LaGeAlTiO6 (F-43m) by DFT (PBEsol) -> m_e* 0.43 m_0
K₂Na₃Ag₃Se₄ (#8), +2% biaxial strain in the (001) plane by DFT (PBEsol) -> m_e* 0.24 m_0
trigonal K₃NaSe₂O₈, +3% uniaxial strain along [1-100], other dimensions held by DFT (PBEsol) -> m_e* 0.55 m_0
Hf3ZrSe8 (P-4m2) by DFT (PBE) (remark: doubtful: the gap is so narrow that the bands may be inverted) -> m_e* 0.45 m_0
TiSiO4 (F-43m) by DFT (PBE) -> m_e* 3.84 m_0
cubic perovskite calcium tin oxide (#221) by DFT (PBE) -> m_e* 0.21 m_0
ScGe2TaO6 (Fm-3m), at 4.5 GPa by r2SCAN meta-GGA -> m_e* 0.29 m_0
titania (#62), +1.5% shear strain between [100] and [010] by PBEsol+U (remark: doubtful: the result may have an error that comes from the set-up or the analysis) -> m_e* 2.70 m_0; vs observed: unstrained TiO2 (anatase, I41/amd): electron mass = 1 m_e (single crystal)
HfSi₂N₄ (#160) by GFN1-xTB (tight binding) -> m_e* 2.78 m_0
MgZnSe₂ (#160) by DFT (PBE) -> m_e* 0.13 m_0
Sn₃Ge₂SiN₈ (#6), +1.5% uniaxial strain along [100], other dimensions held by DFT (PBE) -> m_e* 0.19 m_0
Ruddlesden-Popper Sr2ZrO4 (I4/mmm), +2.4% biaxial strain in the (001) plane, other dimensions held by RPBE (remark: doubtful) -> m_e* 0.59 m_0
Sr₂HfZrO₆ (#25), at 9 GPa by DFT (PBEsol) -> m_e* 0.53 m_0
Sc₂AlN₃ (#71), +1% biaxial strain in the (001) plane by MS2 (remark: doubtful) -> m_e* 0.34 m_0
Al₂B₂N₃P (#25) by rev-vdW-DF2 -> m_e* 0.36 m_0
Zn₄Se₂STe (#6) by PBE+D4 -> m_e* 0.11 m_0